SrAl2 (space group Imma) by PBE → net moment 0.0 μB per atom